Computed values

- TiNbSe4 [P2/m]: r²SCAN+rVV10 elastic modulus c11 128 GPa, elastic modulus c12 27.6 GPa, elastic modulus c13 10.8 GPa, elastic modulus c22 129 GPa, elastic modulus c23 11.1 GPa, elastic modulus c33 43.8 GPa
- CaYPd [C2/m]: r²SCAN elastic modulus c46 7.6 GPa